DFT results

At the Boltzmann equation in the hybrid HSE06 level, orthorhombic SnAu2BaTe4 (space group C222_1) (temperature: 300) shows a κ_l,avg (HSE06, T = 300 K) of 0.38 W/mK, a κ_L along the lowest-κ direction at 300 K (HSE06, BTE) of 0.28 W/mK, a ratio of maximum to minimum directional lattice thermal conductivity at 300 K from the Boltzmann transport equation with HSE06 of 2.04, a mean frequency-normalised phonon linewidth at 300 K from HSE06 Boltzmann transport of 4.09 % and a coherence fraction κ_C/κ_L at 300 K (HSE06, BTE) of 21.23 %. At the Boltzmann equation in the hybrid HSE06 level, KNa4LiAlAs3 (space group P-1) (temperature: 300) shows a κ_l,avg (HSE06, T = 300 K) of 0.67 W/mK, a κ_L along the lowest-κ direction at 300 K (HSE06, BTE) of 0.54 W/mK, a ratio of maximum to minimum directional lattice thermal conductivity at 300 K from the Boltzmann transport equation with HSE06 of 1.45, a mean frequency-normalised phonon linewidth at 300 K from HSE06 Boltzmann transport of 5.78 % and a coherence fraction κ_C/κ_L at 300 K (HSE06, BTE) of 38.60 %.